Benchmark for LaC2 (Fm-3m)

Lattice constant a. Calculations give 5.994 Å with r2SCAN. Experiment gives 6 Å (β, cubic, high-temperature phase, above 1750 C) and 6.011 Å (β, cubic KCN type, high-temperature phase).

Density. Calculations give 5.025 g/cm³ with r2SCAN. Experiment gives 5 g/cm³ (β, cubic, X-ray).